crystal & symmetry & system & method & result \\
\hline
Cs$_{3}$K$_{3}$Te$_{2}$SSe$_{3}$ & R3, rhombohedral & - & r2SCAN meta-GGA & K$_{0}$ 14 GPa \\
Ta$_{3}$Nb$_{5}$P$_{8}$ & Cm, monoclinic & neutral niobium vacancy (site 2 of 5), 32-atom supercell & r²SCAN+SOC & electronic DOS in a window of about ±0.4 eV centered on the Fermi energy 0.360 states/eV per atom \\